Computed values

optB88-vdW//r2SCAN+rVV10 predicts that the reaction [C2H3O2]* + AlMe2(OiPr) → Me* + [C2H3O2]AlMe(OiPr) (AlMe2(OiPr) = isopropoxodimethylaluminium) at a full inhibitor layer of acetic acid (bound by AcOH + OH* → C2H3O2* + H2O; 3.4 per nm²) on a-SiO2 (4.1 OH/nm²) (cell footprint 1.45 nm²) (remark: not checked against measurements; an unconfirmed saddle; one patch of a glass that a learned potential made; the slab has a lower form) has a saddle-point energy relative to the isolated reactants of 0.10 eV and an activation energy Ea referenced to the adsorbed state of 1.64 eV.